Zr6Fe2Cu [Immm] by r2SCAN -> ΔHf 0.03 eV per atom
FrAuBr2Cl [I4/mmm] by r2SCAN+rVV10 -> ΔHf -1.11 eV per atom